Computed values

1. Ag3SnSe4 (silver tin selenide) in No. 121, Cd at the Ag position (Cd_{Ag}) (site 2 of 2), 1 in 12: r²SCAN+SOC DOS within ~0.4 eV of EF 0.471 states/eV per atom
2. Hf-Zr-Zn compound HfZrZn4 in No. 216: r²SCAN+SOC DOS within ~0.4 eV of EF 0.915 states/eV per atom
3. D022 MoNi3, neutral antisite Mo on the Ni sublattice (Mo_{Ni}) (site 1 of 2), 36-atom cell: DFT-PBEsol DOS within ~0.4 eV of EF 0.817 states/eV per atom
4. Mn-Co-Pt compound Mn3Co7Pt2 in No. 6, Fe at the Co position (Fe_{Co}) (site 2 of 4), 1 in 14: DFT-PBEsol (remark: doubtful) DOS within ~0.4 eV of EF 1.313 states/eV per atom, degree of spin polarisation around EF 46.07 %, total spin magnetic moment of the cell 3.967 Bohr magnetons, largest atomic spin magnetic moment 2.776 Bohr magnetons